{"compound": "amorphous In-Ga-Zn oxide (In:Ga:Zn = 10:1:1)", "system": "hydroxyl's H at an O vacancy holding two H (charge +2)", "method": "DFT-r2SCAN", "remark": "such values missed their lab check, which had only other elements; a learned potential made the glass; some sites include a lasting rearrangement of the glass", "size of the quadrupole coupling C_Q of ²H (mean over 7 sites) [MHz]": 0.250, "size of the quadrupole coupling C_Q of ²H (lowest of 7 sites) [MHz]": 0.127, "size of the quadrupole coupling C_Q of ²H (highest of 7 sites) [MHz]": 0.301, "scatter (1σ) of the size of the quadrupole coupling C_Q of ²H (over 7 sites) [MHz]": 0.064}
{"compound": "GaN(0001) with Cl at three quarters of a monolayer relative to the top Ga layer", "system": "ligand transfer Cl* + Hhfac → hfac* + HCl, which hands hfac to a top Ga atom (originally bonded to 3 N and 2 Cl), cell area 1.05 nm²", "method": "r²SCAN+rVV10", "remark": "this method missed its lab check on barriers; a higher saddle may lie on the way; a lower path may exist; the polar slab has an unscreened field", "activation barrier (from the adsorbed state) [eV]": 1.21, "transition-state energy (relative to the separated reactants) [eV]": 0.72}
{"compound": "surface reaction CH2C(C)O* → CH2CC* + O* over η2-CuAl(001) (Al/Cu termination, b < c < a setting)", "method": "r²SCAN+rVV10//rev-vdW-DF2", "remark": "the same calculation in rev-vdW-DF2 missed its lab check; the surface itself rearranges", "activation barrier from the adsorbed reactant [eV]": 1.41}
{"compound": "clean TiN(100) slab", "system": "Si atom (in SiH3; bonded to 3 H, and to N of the surface) of the adsorbed product of the step Si2H6 → SiH3* + SiH3*, adsorbate coverage of 0.86 per nm²", "method": "r²SCAN ΔSCF on r²SCAN+rVV10 geometries", "remark": "its lab check passed, but had no case like this; the product may have lower forms", "core-level Si 2p3/2 binding energy (from the Fermi level, calibrated to one measured line) [eV]": 101.82}
{"compound": "cubic magnesium cadmium telluride (Mg3CdTe4)", "space_group": "P-43m, no. 215", "system": "Li in an interstitial position (Li_{i}), ordered alloy, chemical potentials referenced to the elemental phases", "method": "r²SCAN+rVV10 with HSE06 band edges", "remark": "a lower state may be missing; not checked against measurements", "formation energy with Fermi level in mid gap [eV]": -1.05, "most stable charge with Fermi level in mid gap [e]": 1}
{"compound": "β-Si3N4", "system": "Tc-for-Si substitution (TcSi), net magnetization 1 μB (q = -2), 0 μB (q = -3), metastable geometry for q = -3", "method": "DFT-r2SCAN", "remark": "one charge is never the lowest (negative U); a lower electronic state was found; one charge would lose its carrier to a band; such energies were too low in their lab check", "vertical photoionization energy (electron release from charge -3) [eV]": 0.87, "vertical emission energy if radiative (hole capture at charge -3) [eV]": 4.12}
{"compound": "hexagonal BN", "system": "O-O pair (ON–ON), at the measured lattice, charge +1, spin 1/2, about Cs symmetry, nucleus: N with 3 B at 1.43 to 1.48 Å, 2.9 Å from the atom with the most spin", "method": "r²SCAN on HSE06 geometries", "quadrupole coupling eQVzz/h of ¹⁴N [MHz]": -0.41, "net spin on the atom (in its Voronoi cell) [electrons]": 0.003}
{"compound": "the reaction Rh(CH2CHCH2)(CO)2(g) + 7/2 O3(g) → Rh(s) + 5 CO2(g) + 5/2 H2O(g)", "method": "RPBE//rev-vdW-DF2", "remark": "this method missed its lab check, putting depositions too far uphill", "electronic reaction energy [eV]": -27.59, "reaction free energy with each gas at 1 bar (200 °C) [eV]": -29.05, "reaction free energy with each gas at 1 bar (300 °C) [eV]": -29.40, "reaction free energy with each gas at 1 bar (400 °C) [eV]": -29.74}
{"compound": "beta-Ga2O3", "space_group": "C2/m", "system": "Ca on Ga's site next to interstitial Ga, charge 0, on the Ga site with 6 O at 1.94 to 2.07 Å", "method": "DFT-r2SCAN", "Bader charge of O (one atom 1.1 Å from the defect's centre) [e]": -1.34, "Bader charge of Ga (one atom 1.8 Å from the defect's centre) [e]": 1.40, "Bader charge of O (one atom 1.9 Å from the defect's centre) [e]": -1.30, "Bader charge of Ga (one atom 2.5 Å from the defect's centre) [e]": 1.88, "Bader charge of O (one atom 2.6 Å from the defect's centre) [e]": -1.33, "Bader charge of Ga (one atom 2.6 Å from the defect's centre) [e]": 1.89}
{"compound": "gaseous MgCp2(OH2)", "system": "name: aquabis(cyclopentadienyl)magnesium", "method": "binary-encounter-Bethe (BEB) theory on G0W0 levels//ωB97X-D3(BJ)", "remark": "this method missed its lab check", "peak total electron-impact ionization cross section [Å²]": 30.5}
{"compound": "tetragonal platinum silicide (Pt2Si)", "space_group": "I4/mmm, no. 139", "system": "sheared along [100] on (011), cell otherwise free to relax", "method": "DFT-r2SCAN", "shear modulus (at small strain) [GPa]": 110}
{"compound": "tetragonal (P42/nmc) Hf0.5Zr0.5O2", "system": "clamped to the polar phase's (101) plane at -1% biaxial strain, in its own lowest orientation, one quasi-random Hf16Zr16O64 cell", "method": "DFT-PBEsol", "remark": "the same calculation in r2SCAN+rVV10 missed its lab check", "energy relative to the polar Pca21 film [meV per formula unit]": 52.4}
{"compound": "reaction Co(acac)2* → Co(CH3C(O)CHC(CH2)O)(acac)* + H* on Co/Si-terminated CoSi(100) precovered with 6.4 Cl per nm²", "system": "1.56 nm² cell, acac: acetylacetonate", "method": "rev-vdW-DF2", "C-H distance in the transition state (breaking bond) [Å]": 1.66, "magnitude of the transition state's imaginary frequency (rigid slab) [cm-1]": 671, "net Bader charge on the adsorbate in the transition state [e]": -0.13, "zero-point correction to the forward barrier [eV]": -0.13}
{"compound": "(111) face of bare aluminum", "system": "ordered monolayer of the carboxylic acid C7H5F9O2 (R-COOH → RCOO* + ½ H2, R = 1H,1H,2H,2H-perfluorohexyl)", "method": "optB88-vdW on rev-vdW-DF2 geometries", "remark": "not checked against measurements; a thicker slab binds a little more weakly; a small difference, which magnifies errors", "reaction energy per added molecule (on going from 2.42 to 2.90 per nm², negative if favourable) [eV]": -2.9, "reaction energy per added molecule (on going from 2.90 to 3.63 per nm², negative if favourable) [eV]": -2.9}
{"compound": "amorphous 5:1:3 indium-gallium-zinc oxide", "system": "O atom (bonded to 3 In and 1 Zn at 2.01 to 2.18 Å), quenched, defect-free, sample ID 5", "method": "DFT-r2SCAN", "remark": "such values missed their lab check; a learned potential made the glass", "quadrupole coupling C_Q of ¹⁷O [MHz]": -1.78, "field-gradient asymmetry η": 0.38}
{"compound": "amorphous 2:1:3 indium-gallium-zinc oxide", "system": "In atom (bonded to 5 O; 3.44 Å from the defect) at interstitial H (charge -1; as H on metal; nearest metals Ga at 1.6 Å, Zn at 1.9 Å, Zn at 3.1 Å, In at 3.2 Å and In at 3.3 Å)", "method": "HSE06 on r²SCAN geometries", "remark": "such values missed their lab check, which had only other elements; a learned potential made the glass; usually not the lowest form at this charge; includes a lasting rearrangement of the glass", "quadrupole coupling C_Q of ¹¹⁵In [MHz]": 179}
{"compound": "N2 molecule at an interstitial site in amorphous InGaZnO with an In:Ga:Zn ratio of 2:2:1", "system": "void-adjacent site where it sits as molecular N2 in charge state 0, neither N bonded to a metal, EF at the CBM, relative to N2 gas", "method": "HSE06 (relaxed in HSE06)", "remark": "a learned potential made the glass; not checked against measurements; without dispersion; one site in one model; includes a lasting rearrangement of the glass", "formation energy (charge 0) [eV]": 1.24}
{"compound": "a layer of atomic N on the Si-terminated MnP-type RhSi(011) surface", "system": "axes b < a < c, 10.1 N atoms/nm²", "method": "BEEF-vdW on rescaled rev-vdW-DF2 geometries", "remark": "the same calculation in rev-vdW-DF2 missed its lab check on pure metals; metastable, as a structure with a displaced host atom lies over 1 eV lower", "mean adsorption energy per N atom (N taken from gaseous NH3 minus 3/2 H2, negative if exothermic) [eV]": 1.43}
{"compound": "amorphous In-Zn oxide (In:Zn = 2:1)", "system": "In atom (neighbours O at 2.15, 2.19, 2.20 and 2.20 Å; H at 1.74 Å; nearest metal Zn at 3.08 Å; 1.74 Å from the defect) at an O vacancy with one H 3.7 Å away (charge -1; as H on metal; the missing O was bonded to 1 In and 2 Zn; the metals nearest to the vacant site are Zn at 1.7 Å, In at 1.8 Å, Zn at 1.8 Å, Zn at 3.0 Å and In at 3.4 Å)", "method": "DFT-r2SCAN", "remark": "not checked against measurements; a learned potential made the glass; it may ionize in a larger cell; metals trap two of the electrons, and in HSE06 such forms are almost never as stable as charge +1; without the cell's charged background, about 0.2 eV higher per unit of positive charge; with the core hole its sign may differ", "initial-state In 1s binding-energy shift (relative to its element's mean in the defect-free film) [eV]": 0.23, "initial-state In 1s binding-energy shift (relative to the same atom without the defect) [eV]": 0.13}
{"compound": "monoclinic HfO2", "space_group": "P21/c, no. 14", "system": "S-Ca pair (SO–CaHf), charge +1, spin 1/2, on the O site with 3 Hf at a mean 2.08 Å, about C1 symmetry, nucleus: O with 4 Hf at 2.12 to 2.28 Å, 2.82 Å from the atom with the most spin", "method": "r²SCAN on HSE06 geometries", "remark": "this charge is never the stable one", "quadrupole coupling eQVzz/h of ¹⁷O [MHz]": -0.90, "net spin on the atom (in its Voronoi cell) [electrons]": 0.013}
{"compound": "EtOH adsorbed on AlN(10-10), with one F on each top Al and one H on each top N", "system": "coverage 1.08 per nm², intact", "method": "HSE06-D3//r²SCAN+rVV10", "remark": "not checked against measurements", "adsorption energy (negative if bound) [eV]": -0.82}
{"compound": "one He atom on suspended single-layer 1H-MoS2 with one upper-face S replaced by O", "method": "transition-state theory on rev-vdW-DF2 on r²SCAN+rVV10 geometries", "remark": "not checked against measurements; rough, by a factor of ten or more; no tunnelling", "log10 of the rate of crossing the barrier through the sheet in s⁻¹ (per opening, from the gas at 1 bar, 25 °C)": -87.7, "log10 of the rate of crossing the barrier through the sheet in s⁻¹ (per opening, from the gas at 1 bar, 400 °C)": -35.1}
{"compound": "bixbyite In2O3", "space_group": "Ia-3", "system": "C on O's site next to Ti on In's site, charge +1, C1 symmetry, local vibrational mode: the highest of 2", "method": "PBEsol at r²SCAN's lattice", "remark": "its lab check passed, but had no case like this", "harmonic wavenumber [cm-1]": 838}
{"compound": "monoclinic ZrO2", "system": "Y-Cl pair (YZr–ClO), charge +1, spin 1/2, on the O site with 3 Zr at a mean 2.09 Å, about C1 symmetry, nucleus: Zr with 7 O at 2.04 to 2.28 Å, 2.21 Å from the atom with the most spin", "method": "DFT-HSE06", "remark": "this charge is never the stable one; the isotropic part is numerically unsure by about 3 MHz; the isotropic part lacks core polarization", "isotropic ⁹¹Zr hyperfine coupling a [MHz]": 8.27}